RuPt (P4/nmm) by vdW-DF-cx => volume 14.3 Å³ per atom
B2PN (R3m) by PET-OMAD-S (machine-learned potential) (remark: without LO-TO splitting) => ω_max(Γ) 994 cm-1
Sn2ZrTiSb2 (No. 99) by vdW-DF3-opt1 (remark: doubtful: it includes the strain energy of another functional's geometry) => formation energy from the elements -0.41 eV/atom
CoFeSi2 (No. 12) by GGA-PBEsol => electronic DOS in a window of about ±0.4 eV centered on the Fermi energy 0.556 states/eV per atom, spin polarisation in the vicinity of the Fermi level 35.50 %, highest Γ-point phonon frequency of the simulation cell 378.6 cm-1, largest atomic spin magnetic moment 0.541 Bohr magnetons
MgLiRbTe2 (No. 119) by GGA-PBEsol => elastic Debye temperature θD 170.7 K
AlAu2Sr (No. 166) by GGA-PBEsol => electronic DOS in a window of about ±0.2 eV centered on the Fermi energy 0.448 states/eV per atom, average electron speed at the Fermi level 7.511 10⁵ m/s, G_VRH 26.50 GPa, Hill Young's modulus EH 69.83 GPa, elastic stiffness constant C11 127.8 GPa, elastic stiffness constant C12 57.77 GPa
Sn4SSeTe2 (No. 166) by PBEsol+SOC (remark: doubtful: it includes the strain energy of another functional's geometry) => formation energy from the elements -0.36 eV/atom
AgSO3 (No. 11) by GGA-PBEsol => volume 12.4 Å³ per atom
Ag3Pd5 (No. 65) by AM05 => electronic DOS in a window of about ±0.2 eV centered on the Fermi energy 0.830 states/eV per atom
AlV (No. 65) by PBEsol+DMFT => long-time d-shell moment in the paramagnet (maximum over sites) 0.256 Bohr magnetons, highest instantaneous on-site magnetic moment of the d electrons 1.879 Bohr magnetons, quasiparticle mass enhancement 1/Z 1.318
cubic antiperovskite InMn3N by LDA (VWN) => electronic DOS in a window of about ±0.2 eV centered on the Fermi energy 1.205 states/eV per atom, spin polarisation in the vicinity of the Fermi level -43.17 %, largest atomic spin magnetic moment 2.651 Bohr magnetons
In2Sr2O5 (No. 123) by AM05 (remark: without LO-TO splitting) => ω_max(Γ) 706 cm-1